First-principles data

compound; space group; case; functional; remark; electron affinity [eV]
AgZnGaS3; Cm; (010) surface, 9.5 Å film; HISS; -; 3.54
Fr2Ni3S4; Fmmm; (110) surface, 10.1 Å film; DFT-HSE06; -; 2.99
SbAt3; R-3; two-dimensional crystal, 3-layer slab; HSE03; -; 4.13
MnSe2O5; C2/c; (001) surface, 7.6 Å film; DFT (LDA); -; 3.41
SrCaTi2O6; I-42m; (100) surface, 8.1 Å film; DFT-HSE06; -; 3.21
YbMgGe (100) surface; Pnma; thickness t = 14.4 Å; DFT-r2SCAN; 4f levels left out; 1.99
PdGeS3; Cmc2_1; two-dimensional crystal, 3-layer slab; rev-vdW-DF2; -; 5.01
RhTeBr; -; sheet; DFT-r2SCAN; -; 4.36
CdI2; P-3m1; two-dimensional crystal, 2-layer slab; rVV10; -; 4.27
LaLuO3 (11-20) surface; P3m1; thickness t = 7.5 Å; DFT-r2SCAN; -; 1.04
KBaSb (10-10) surface; P6_3/mmc; thickness t = 10.3 Å; mTASK; -; 0.78
Rb2NaMnF6; -; (100) film, about 12 Å thick; DFT-PBEsol; -; 4.17
RbK4F5; -; slab cut parallel to the (110) plane, slab thickness ca. 11 Å, Miller indices {321} in the underlying cubic lattice, Na substitution at the outermost K positions; DFT-HSE06; -; 1.07
InAlSe2; P-1; (100) surface, 14.8 Å film; DFT-r2SCAN; -; 3.77
RbMgCrBr6; -; slab cut parallel to the (11-20) plane, ≈10 Å thick, Br → Cl substitution at the outermost Br sites; DFT-r2SCAN; -; 5.37
Co2TeO3Cl2; P21/m; sheet, 2 layers; DFT-r2SCAN; -; 5.89
Y4AlCl5; C2/m; (010) surface, 3.7 Å film; DFT-r2SCAN; -; 2.76
SiTe2; -; neutral Te vacancy (site 2 of 2) in a sheet, 24-atom cell; DFT-HSE06; -; 3.45
SiP; -; two-dimensional crystal; HSEsol; -; 4.34
MgFeF4; C2/c; (001) surface, 7.1 Å film; DFT-r2SCAN; -; 3.87
KCuH2 (110) surface; C2/m; thickness t = 4.2 Å; PBEsol+D3(BJ); -; 1.90
Sr2MgBi2; Cmc21; (110) surface, 14.1 Å film; optPBE-vdW; -; 2.87
AgFeO2; -; slab cut parallel to the (001) plane, film thickness ~10 Å, plane indexed on the ordered lattice, Na replacing the outermost Ag atoms; DFT-HSE06; doubtful: the run may have ended in a false, metastable or unconverged electronic or spin state; 2.33
BaZrPd2Sb2; P-3m1; (11-20) surface, 9.1 Å film; DFT-HSE06; -; 3.44
MgHg2Se3; Imm2; (100) surface, 4.3 Å film; EV93; -; 3.50
PbGe2Br6; -; neutral Br monovacancy (next to 2 Ge and 1 Pb) in a sheet, 27 atoms/cell; DFT-PBEsol; -; 4.73
Ti2TaNi2Al5 (101) surface; P4/mbm; thickness t = 3.6 Å; DFT-r2SCAN; -; 4.05
MoSeTe; Pnnm; two-dimensional crystal, 2-layer slab; HSEsol; -; 3.79
BeGeN2; -; slab cut parallel to the (110) plane, film thickness ~7 Å, plane indexed on the ordered lattice, Mg replacing the outermost Be atoms; DFT-PBEsol; -; 3.12
SrLaCuSe3; P21/m; (010) surface, 6.2 Å film; SG4; -; 3.05
SnGe4 (101) surface; I4_1/a; film thickness: 9.9 Å, termination: H; DFT-HSE06; -; 3.35
ZnSnBi2; I-42d; (110) surface, 9.1 Å film; DFT-HSE06; -; 4.15